[r²SCAN, harmonic] Ta₃Ru₈Al₅ (space group Pm3̄m): softest optical mode frequency at the Γ point (r2SCAN, negative for an unstable mode) = 128 cm-1, r2SCAN maximum zone-center phonon frequency without the nonanalytic correction = 355 cm-1, lowest phonon frequency at cell-doubling wave vectors from r2SCAN (negative values denote imaginary modes) = 85 cm-1, largest-magnitude imaginary frequency in the r2SCAN phonon spectrum (shown as negative, 0 if none) = 0 cm-1, highest phonon frequency calculated with r2SCAN = 355 cm-1, average phonon frequency (r2SCAN) = 222 cm-1
[r²SCAN+rVV10, harmonic] BeSO4 (space group R-3): softest optical mode frequency at the Γ point (r2SCAN, negative for an unstable mode) = 119 cm-1, r2SCAN maximum zone-center phonon frequency without the nonanalytic correction = 1258 cm-1, lowest phonon frequency at cell-doubling wave vectors from r2SCAN (negative values denote imaginary modes) = 26 cm-1, largest-magnitude imaginary frequency in the r2SCAN phonon spectrum (shown as negative, 0 if none) = 0 cm-1, highest phonon frequency calculated with r2SCAN = 1372 cm-1, average phonon frequency (r2SCAN) = 599 cm-1
[r²SCAN, harmonic] Ti₉Si₂C₈ (space group P3̄m1): softest optical mode frequency at the Γ point (r2SCAN, negative for an unstable mode) = 65 cm-1, r2SCAN maximum zone-center phonon frequency without the nonanalytic correction = 737 cm-1, lowest phonon frequency at cell-doubling wave vectors from r2SCAN (negative values denote imaginary modes) = 33 cm-1, largest-magnitude imaginary frequency in the r2SCAN phonon spectrum (shown as negative, 0 if none) = 0 cm-1, highest phonon frequency calculated with r2SCAN = 740 cm-1, average phonon frequency (r2SCAN) = 420 cm-1
[r²SCAN+rVV10, harmonic] Na₃SbO (space group Cmc2₁): softest optical mode frequency at the Γ point (r2SCAN, negative for an unstable mode) = -14 cm-1, r2SCAN maximum zone-center phonon frequency without the nonanalytic correction = 661 cm-1, lowest phonon frequency at cell-doubling wave vectors from r2SCAN (negative values denote imaginary modes) = -15 cm-1, highest phonon frequency calculated with r2SCAN = 670 cm-1
[r²SCAN, harmonic] LaPd₃Al₂ (space group P6/mmm): softest optical mode frequency at the Γ point (r2SCAN, negative for an unstable mode) = -26 cm-1, r2SCAN maximum zone-center phonon frequency without the nonanalytic correction = 331 cm-1, lowest phonon frequency at cell-doubling wave vectors from r2SCAN (negative values denote imaginary modes) = -44 cm-1, largest-magnitude imaginary frequency in the r2SCAN phonon spectrum (shown as negative, 0 if none) = -44 cm-1, highest phonon frequency calculated with r2SCAN = 352 cm-1
[r²SCAN+rVV10, harmonic] K₂Ba₅F₁₂ (space group R3̄m): softest optical mode frequency at the Γ point (r2SCAN, negative for an unstable mode) = 27 cm-1, r2SCAN maximum zone-center phonon frequency without the nonanalytic correction = 338 cm-1, lowest phonon frequency at cell-doubling wave vectors from r2SCAN (negative values denote imaginary modes) = 12 cm-1, largest-magnitude imaginary frequency in the r2SCAN phonon spectrum (shown as negative, 0 if none) = 0 cm-1, highest phonon frequency calculated with r2SCAN = 346 cm-1, average phonon frequency (r2SCAN) = 183 cm-1
[r²SCAN+rVV10, harmonic] CsZnIn₂As₃ (space group P4₂/mmc): softest optical mode frequency at the Γ point (r2SCAN, negative for an unstable mode) = 37 cm-1, r2SCAN maximum zone-center phonon frequency without the nonanalytic correction = 257 cm-1, lowest phonon frequency at cell-doubling wave vectors from r2SCAN (negative values denote imaginary modes) = 27 cm-1, largest-magnitude imaginary frequency in the r2SCAN phonon spectrum (shown as negative, 0 if none) = 0 cm-1, highest phonon frequency calculated with r2SCAN = 257 cm-1, average phonon frequency (r2SCAN) = 126 cm-1
[r²SCAN, harmonic] La5InN4 (space group P63/mmc): softest optical mode frequency at the Γ point (r2SCAN, negative for an unstable mode) = 18 cm-1, r2SCAN maximum zone-center phonon frequency without the nonanalytic correction = 436 cm-1, lowest phonon frequency at cell-doubling wave vectors from r2SCAN (negative values denote imaginary modes) = -42 cm-1, largest-magnitude imaginary frequency in the r2SCAN phonon spectrum (shown as negative, 0 if none) = -42 cm-1, highest phonon frequency calculated with r2SCAN = 436 cm-1
[r²SCAN, harmonic] FeCo₂Si₆ (space group P3̄m1): softest optical mode frequency at the Γ point (r2SCAN, negative for an unstable mode) = 96 cm-1, r2SCAN maximum zone-center phonon frequency without the nonanalytic correction = 384 cm-1, lowest phonon frequency at cell-doubling wave vectors from r2SCAN (negative values denote imaginary modes) = 58 cm-1, largest-magnitude imaginary frequency in the r2SCAN phonon spectrum (shown as negative, 0 if none) = 0 cm-1, highest phonon frequency calculated with r2SCAN = 401 cm-1, average phonon frequency (r2SCAN) = 276 cm-1
[r²SCAN, harmonic] hcp Gd (space group P63/mmc): softest optical mode frequency at the Γ point (r2SCAN, negative for an unstable mode) = 65 cm-1, r2SCAN maximum zone-center phonon frequency without the nonanalytic correction = 85 cm-1, lowest phonon frequency at cell-doubling wave vectors from r2SCAN (negative values denote imaginary modes) = 43 cm-1, largest-magnitude imaginary frequency in the r2SCAN phonon spectrum (shown as negative, 0 if none) = 0 cm-1, highest phonon frequency calculated with r2SCAN = 114 cm-1, average phonon frequency (r2SCAN) = 79 cm-1
[r²SCAN, harmonic] Hf2N2Po (space group Immm): softest optical mode frequency at the Γ point (r2SCAN, negative for an unstable mode) = 19 cm-1, r2SCAN maximum zone-center phonon frequency without the nonanalytic correction = 652 cm-1, lowest phonon frequency at cell-doubling wave vectors from r2SCAN (negative values denote imaginary modes) = -30 cm-1, largest-magnitude imaginary frequency in the r2SCAN phonon spectrum (shown as negative, 0 if none) = -30 cm-1, highest phonon frequency calculated with r2SCAN = 765 cm-1
[r²SCAN+rVV10, harmonic] CsSi₃P₂ (space group C2/m): softest optical mode frequency at the Γ point (r2SCAN, negative for an unstable mode) = -1 cm-1, r2SCAN maximum zone-center phonon frequency without the nonanalytic correction = 532 cm-1, lowest phonon frequency at cell-doubling wave vectors from r2SCAN (negative values denote imaginary modes) = 1 cm-1, highest phonon frequency calculated with r2SCAN = 532 cm-1